Calculated properties

* a-In–Ga–Zn–O with cation ratio In:Ga:Zn = 1:4:1, O atom (neighbours In at 2.08 Å (which has 5 O), In at 2.12 Å (5 O), In at 2.12 Å (6 O); 2.32 Å from the defect) at an O vacancy (charge +2; the missing O was bonded to 3 In and 1 Ga; nearest metals In at 2.4 Å, In at 2.5 Å, In at 2.5 Å, Ga at 2.5 Å and Ga at 3.2 Å): r2SCAN with a full core hole (remark: such values missed their lab check; a learned potential made the glass; includes a lasting rearrangement of the glass) O K-edge XAS onset shift vs. the same atom in the defect-free structure -0.69 eV, change in oxygen K-edge X-ray absorption centroid energy from that of the same atom without the defect -0.31 eV
* GaN(10-10) surface without adsorbates, one impact of a neutral 15 eV Ar atom, incident along the normal, aimed at a point 0.1 Å from the middle of the widest gap between the top atoms, on a line that passes 1.64 Å from N at the top and 1.73 Å from Ga 0.3 Å below the top, slab at 0 K, depths below the host's highest atom, negative above it: r2SCAN molecular dynamics (remark: one trajectory, not a mean) kinetic energy of the impinging particle at a simulation time of 64.4 fs 0.79 eV, kinetic energy of the impinging particle at a simulation time of 84 fs 3.30 eV, kinetic energy of the impinging particle at a simulation time of 98.1 fs 4.08 eV, kinetic energy of the impinging particle at a simulation time of 112.1 fs 4.23 eV, kinetic energy of the impinging particle at a simulation time of 126.1 fs 4.25 eV
* zircon-type ZrSiO$_{4}$, Y–N defect pair (YZr–NO), charge 0, spin 1, about Cs symmetry, nucleus: O with 1 Si at 1.63 Å and 2 Zr at 2.15 to 2.30 Å, 2.6 Å from the atom with the most spin, mean of 2 alike: HSE06 ¹⁷O isotropic hyperfine coupling constant -8.35 MHz, anisotropic part b of the ¹⁷O hyperfine interaction (A∥ = a$_{iso}$ + 2b) -5.70 MHz, ¹⁷O C$_{Q}$ -2.46 MHz, η 0.73, N↑ − N↓ in the atom's Voronoi cell 0.061 electrons, spin-up minus spin-down s occupation in the atom's PAW sphere 0.002 electrons
* beta-gallium sesquioxide, Mg–Cl defect pair (MgGa–ClO), charge +1, spin 1/2, on the O site with 3 Ga at a mean 1.91 Å and the Ga site with 6 O at a mean 2.00 Å, about C1 symmetry, nucleus: Ga with 4 O at 1.81 to 1.92 Å, 1.92 Å from the atom with the most spin: DD-PBE0 on HSE06 geometries (remark: the isotropic part lacks core polarization) ⁶⁹Ga isotropic hyperfine coupling -78.2 MHz, anisotropic part (A∥ − a$_{iso}$)/2 of the ⁶⁹Ga hyperfine interaction 2.27 MHz
* Co (P63/mmc), close-packed steps (A and B in turn) on the (0001) surface, unreconstructed, one layer high: RPBE on rescaled PBEsol geometries (remark: not checked against measurements; not resolved from the numerical error) step-step repulsion strength A (energy per length A/w² at step spacing w) -59 meV Å
* parallel WSi$_{2}$N$_{4}$ bilayer sliding from AbBcBbA BcCaCcB to AbBcBbA CaAbAaC stacking, at -2% biaxial strain, sites lettered from the bottom, anions in capitals: rev-vdW-DF2 (remark: the same calculation in r2SCAN+rVV10 missed its lab check) shear DW width (FK model) 8.10 nm
* baddeleyite (zirconium(IV) oxide), Si–Mg defect pair (SiZr–MgZr), charge -1, spin 1/2, about C1 symmetry, nucleus: Si with 4 O at 1.60 to 1.68 Å, part of the defect, 3.28 Å from the atom with the most spin: HSE06 (remark: this charge is never the stable one; the isotropic part lacks core polarization) ²⁹Si Fermi contact term 1.47 MHz, anisotropic ²⁹Si hyperfine constant b (A∥ = a + 2b) -0.45 MHz
* clean (111) surface of iridium, band of the symmetric Mo-O stretch of O bonded to Ir and Mo (one mode per cell) at the reacting site after the step MoO2Cl2 → MoO2Cl* + Cl*, 1.0 nm² cell: rev-vdW-DF2 (remark: not checked against measurements; the product may have lower forms) integrated IR absorption intensity per cell, polarised along the surface normal 0.8 km/mol